First-principles data

With r2SCAN+rVV10, we obtain for dicobalt hexacarbonyl tert-butylacetylene adsorbed on bare MgO(100) (molecular adsorption, coverage 0.71 nm⁻²) an adsorbate net charge from Bader analysis of -0.16 e and a change in vacuum level on adsorption of -0.02 eV.